First-principles data

Crystal	Symmetry	Case	Functional	Remark	Result	measured
SrCoO6I	P312	-	PBEsol+U	-	computed lowest direct bandgap 2.690 eV	-
Mo2RhAl	Pmmm, #47	-	MS-PBEl	doubtful: it includes the strain energy of another functional's geometry	formation energy -0.25 eV atom⁻¹	-
CdPbSn2Te4	P2/m	-	DFT (r2SCAN)	-	density ρ 6.946 g/cm³; average nearest-neighbor distance 3.142 Å; cell length a 7.738 Å; b 4.495 Å; lattice parameter c 7.784 Å; β (conventional cell) 109.5 °	-
palmierite-type Sr3V2O8	-	+1.5% biaxial strain in the (10-10) plane	DFT (PBEsol)	-	lowest q = 0 optical phonon frequency ν_opt (minus sign if imaginary) -78.09 cm-1; average high-frequency dielectric constant 3.884; mean long-wavelength refractive index 1.971	-
KLiBe2Sb2	P-3m1	-	DFT (r2SCAN)	-	computed lowest direct bandgap 1.567 eV	-
CaMgSbH	P4/nmm, #129	on the lattice of CaMgBiH	PET-OMAD-S (machine-learned potential)	-	lowest q = 0 optical phonon frequency ν_opt (minus sign if imaginary) 82.16 cm-1	-
rock-salt PbSe	Fm-3m	+4.5% shear strain between [110] and [001]	hybrid DFT (HSE06)	-	computed bandgap energy 0.47 eV	unstrained PbSe (halite, Fm-3m): band gap = 0.27 eV
Hf4TeSe3	I4mm, #107	-	RPA@r2SCAN	-	mixing energy relative to HfTe and HfSe in the P4/nmm structure 10.74 meV per atom	-